Calculated properties

* ordered Zn4Al0.5Ga0.5 [C2/m]: DFT (PBEsol) density of states within about 0.2 eV of the Fermi level 0.291 states/eV per atom
* ZrPtSnSe6 [P3m1]: HSE06 hybrid DFT (remark: doubtful: it includes the strain energy of another functional's geometry) energy of formation -0.79 eV/atom
* Cs4WO5 [I4]: HSE06 hybrid DFT lattice constant a 8.854 Å, lattice constant c 6.124 Å, density 5.503 g/cm³, mean distance to the nearest neighbour 2.255 Å
* Mg2AgO6I [R3]: SevenNet-l3i5 (machine-learned potential) volume 11.9 Å³/atom
* Ag4Al3 [I4mm], +1.2% biaxial strain in the (001) plane: EAM (force field) energy relative to the unstrained cell 1.273 meV/atom, mean in-plane stress, positive in tension 0.968 GPa
* RbCrSe2 [R-3m]: WC computed band gap 0.90 eV
* CsZnCdBO3Cl2 [R3], at 0.5 GPa: mBJ computed smallest direct gap 6.015 eV
* Ir7Cd [Fm-3m], on the lattice of Ir7Ga: SCAN (remark: doubtful) density of states within about 0.2 eV of the Fermi level 0.732 states/eV per atom
* Au2CoSn [P4/mmm]: DFT (PBEsol) density 13.87 g/cm³, lattice constant a 3.515 Å, mean distance from the Co site to its 10 nearest neighbours 2.800 Å
* L12 Fe3Ga [Pm-3m], -1% uniaxial strain along [110]: OFR2 net moment 1.75 μB/atom
* CoI3 [C2/m], +0.8% uniaxial strain along [010]: SCAN0 computed band gap 2.58 eV
* Nb3Ir4Ge4 [Immm]: SevenNet-l3i5 (machine-learned potential) volume 16.3 Å³/atom
* ordered LaScHf0.5Zr0.5Pt2 [C222], +6.75% shear strain between [100] and [001]: DFT (PBEsol) density of states within about 0.2 eV of the Fermi level 0.878 states/eV per atom, energy relative to the unstrained cell 15.79 meV/atom, shear stress 3.247 GPa
* C7H11NO5 [P-1]: r2SCAN+D3(BJ) computed band gap 2.98 eV
* NbTi2Si2C5 [P3m1]: DFT (PBEsol) energy of formation -0.01 eV/atom
* USb2 [P4/nmm], +0.5% uniaxial strain along [100]: DFT (PBEsol) reflectance at 589 nm 54.14 %, refractive index at 589 nm 3.550, extinction coefficient at 589 nm 3.203, refractive index at 193 nm 1.293, extinction coefficient at 193 nm 2.759
* K2PbSnGeSe4 [Cm]: r2SCAN meta-GGA median energy of the optical transitions 3.926 eV
* NdHI2 [R3m], on the lattice of LaHI2: rVV10 mean distance to the nearest neighbour 2.858 Å, mean distance from the Nd site to its 3 nearest neighbours 2.453 Å
* CaTiSeO6 [P312]: HSE06 hybrid DFT computed band gap 3.71 eV
* GaAl3BP5 [R3m], -1% biaxial strain in the (10-10) plane: HSE06 hybrid DFT computed smallest direct gap 1.796 eV
* ordered TiPtS1.5Se2.5 [Pm]: DFT-LDA volume 19.0 Å³/atom
* Li2MgSnTe4 [I-4]: WC volume 32.8 Å³/atom
* Cu3SbS4 [P-43m]: MACE-MPA-0 (machine-learned potential) bulk modulus 64 GPa
* KH2PO3Te [Cm]: MACE-MPA-0 (machine-learned potential) (remark: without LO-TO splitting) top optical phonon 2715 cm-1